Computed values

AlMoNbTa (P4mm, no. 99) by PBEsol -> Debye temperature from elastic constants 364.3 K
As₃CsMg₄ (P4/mmm, no. 123) by PBEsol -> Debye temperature from elastic constants 256.1 K
Ba₂InSr (P4/mmm, no. 123) by rev-vdW-DF2 -> Debye temperature from elastic constants 134.4 K
Ti2MoSn (Cmcm) by PBEsol -> Debye temperature from elastic constants 399.0 K
BaCa₃Te₄ (P4/mmm, no. 123) by PBEsol -> Debye temperature from elastic constants 221.5 K
HfV₄ (C2/m, no. 12) by PBEsol -> Debye temperature from elastic constants 216.4 K
Ag₂AsBa₂P (P6̄m2, no. 187) by HSE06 -> Debye temperature from elastic constants 257.4 K
H₂La₂SSeTe₂ (Pm, no. 6) by MACE-MPA-0 (machine-learned potential) -> Debye temperature from elastic constants 179.6 K
CaMgAgGa (F-43m) by PBEsol -> Debye temperature from elastic constants 257.0 K
AuRhTi (C2/c, no. 15) by HSE06 -> Debye temperature from elastic constants 259.3 K
Al₂BiO₈Sb (Cmmm, no. 65) by r2SCAN -> Debye temperature from elastic constants 634.9 K
CaNa₂SSnTe₃ (Cm, no. 8) by r2SCAN -> Debye temperature from elastic constants 122.4 K
Be₃HgS₃Se (P3m1, no. 156) by PBEsol -> Debye temperature from elastic constants 374.4 K
AgAuInNi (I4̄m2, no. 119) by PBEsol -> Debye temperature from elastic constants 211.3 K
MgSe₂Zn (R3m, no. 160) by optPBE-vdW -> Debye temperature from elastic constants 252.9 K
AgCaO₂ (C2/m, no. 12) by PBEsol -> Debye temperature from elastic constants 398.4 K